{"compound": "a-SiO2 (4.1 OH/nm²)", "system": "tetrakis(tert-butoxo)hafnium adsorbed on a full inhibitor layer of trimethoxy(propyl)silane (bound by Si(nPr)(OMe)3 + H* → SiC5H13O2* + CH4O; 2.8 per nm²), 1.45 nm² cell, gas at 10 Pa", "method": "transition-state theory on r²SCAN+rVV10", "remark": "not checked against measurements; one patch of a glass that a learned potential made; the slab has a lower form; with estimated vibrations", "log10(equilibrium coverage) of the molecularly adsorbed species at 250 °C, as a fraction of sites and with reactions neglected": -9.4}